When the model's 3 W atoms bonded to ten W and two O in the electrode in a stack of W(110)–monoclinic HfO2(010)–W(110) junction with O added at an areal density of 5.6 nm⁻² is calculated with PBEsol on r²SCAN geometries (remark: atoms' shifts narrowly missed their lab check; one small model of the interface), the mean initial-state W 4f binding-energy shift (relative to the mean line inside the electrode) is 0.32 eV, the lowest initial-state W 4f binding-energy shift (relative to the mean line inside the electrode) is 0.24 eV and the highest initial-state W 4f binding-energy shift (relative to the mean line inside the electrode) is 0.41 eV.

We ran PBEsol on r²SCAN geometries on the model's 6 W atoms bonded to eight W and two O in the electrode in a stack of W(110)–amorphous Al2O3–W(110) junction with O added at an areal density of 6.2 nm⁻² (remark: atoms' shifts narrowly missed their lab check; one small model of the interface; the stack has a lower, rebuilt form) and found that its mean initial-state W 4f binding-energy shift (relative to the mean line inside the electrode) is 0.46 eV, its lowest initial-state W 4f binding-energy shift (relative to the mean line inside the electrode) is 0.20 eV and its highest initial-state W 4f binding-energy shift (relative to the mean line inside the electrode) is 0.58 eV.